* Ga5AlAs3Sb3 (Cm): r²SCAN lattice parameter a 13.84 Å, b 4.177 Å, unit-cell edge length c 11.81 Å
* MnN4H8Cl2 (C2/m): PBEsol largest single-site spin moment (m_max) 4.314 μB
* Ca2Ir2GeSi (P4mm), neutral missing Ir atom, cell size N_atoms = 24: r²SCAN mean outward NN displacement Δr around the defect -0.144 Å, maximum host-atom displacement Δr_max 0.194 Å
* Pd2In (C2/m), neutral missing Pd atom (next to 6 In and 6 Pd), cell size N_atoms = 36: PBEsol density of states within about 0.4 eV of the Fermi energy 0.347 states/eV per atom
* GaI2 (C2), (100) surface, 12.4 Å film: HSE06 computed Eg^dir 3.435 eV
* TiCoNi6 (P4/mmm), Li substituting for Ni (site 1 of 2), 1 in 24: PBEsol density of states within about 0.4 eV of the Fermi energy 1.063 states/eV per atom, spin polarisation of the electronic states near the Fermi level -55.82 %, total magnetization of the cell 13.97 μB, largest single-site spin moment (m_max) 1.883 μB
* SrPt2CuSi2 (P-3m1), Pb at the Si position, 1/8 substitution: r²SCAN lattice parameter a 4.211 Å, unit-cell edge length c 7.326 Å, average distance from the dopant site to its 7 nearest neighbors 2.881 Å, change in cell volume per atom 3.184 %
* alpha-NiMoO4, Cd at the Ni position (site 1 of 2), 1/4 substitution: DD-RSH-CAM computed max. energy gap near EF 5.053 eV, computed electronic gap between occupied and empty levels 5.053 eV, total magnetization of the cell 6 μB, largest single-site spin moment (m_max) 1.838 μB [lab value: undoped NiMoO4 (C2/m): optical gap = 2.81 eV (powder, UV-Vis diffuse reflectance)]
* CuNiSbS3 (P212121): PBEsol computed Eg^dir 0.247 eV
* CaSnTeO6 (P312): HSE06 formation enthalpy -1.8 eV/atom
* MgZr2Au3, (101) slab, ~12 Å thick ({301} of the parent tetragonal lattice), outermost Au replaced by Ag: PBEsol density of states within about 0.2 eV of the Fermi energy 0.787 states/eV per atom
* Mn2Pd3Ag5Au (Cm): WC (remark: doubtful: it includes the strain energy of another functional's geometry) enthalpy of mixing ΔH_mix from the C2/m end members Mn2Pd3Au6 and Mn2Pd3Ag6 -2.780 meV/atom
* Sr6AgIn (C2/m), neutral missing Sr atom (13-fold site), pure-element reservoirs, 32-atom supercell: HSE06 (remark: doubtful: it includes the strain energy of another functional's geometry) energy of formation 1.6 eV
* SrMg5S6 (C2/m): r²SCAN formation enthalpy -1.8 eV/atom
* ZnCu4NiSe8 (R3m): PET-OMat-S (machine-learned potential) mean atomic volume 20 Å3/atom
* A15 Ta3Au, In at the Au position, 1/8 substitution: HISS density of states within about 0.4 eV of the Fermi energy 0.743 states/eV per atom
* LaMoO4(010) (C2/c), thickness t = 11.4 Å: HSE06 (remark: doubtful: it includes the strain energy of another functional's geometry) specific surface energy 0.7 J m⁻²
* BeZnSn2As4 (I-42m): PET-MAD-S 1.6 (machine-learned potential) mean atomic volume 24 Å3/atom
* Ca2MnBr6, neutral Mn-on-Ca antisite in a sheet, cell size N_atoms = 27: r2SCAN+rVV10 total magnetization of the cell 20 μB, largest single-site spin moment (m_max) 4.640 μB
* BaCaAg2As2 (P-3m1), Au at the Ag position, 1/8 substitution: r²SCAN lattice parameter a 4.541 Å, unit-cell edge length c 8.340 Å, average distance from the dopant site to its 3 nearest neighbors 2.627 Å, change in cell volume per atom -0.086 %
* La2Mn2CGe2 (C2/m), (010) surface, 10.2 Å film: PBEsol (remark: doubtful) computed VBM–CBM gap 0.0 eV
* Ir2PdGa3(110) (P4/mmm), thickness t = 8.2 Å: PBEsol specific surface energy 1.6 J m⁻²
* TaWMo4Al2 (R-3m), neutral missing Al atom, pure-element reservoirs, 32-atom supercell: r²SCAN (remark: doubtful) energy of formation 2.3 eV
* cubic Laves phase TaCr2: LDA density of states within about 0.4 eV of the Fermi energy 1.089 states/eV per atom